DFT results

Within HSE, Al1 Li1 S2 in P3m1, trigonal is found to have a computed minimum direct band gap of 2.661 eV.
Within WC, ZrRuN2 in R-3m (+3.6% shear strain between [0001] and [1-100]) is found to have a computed minimum direct band gap of 0.641 eV.
Within SCAN, HfTi3O8 in C2/m is found to have a computed minimum direct band gap of 2.236 eV.
Within HSE06@PBE, Bi2 O6 Sn1 Zn1 in R3, rhombohedral is found to have a computed minimum direct band gap of 4.603 eV.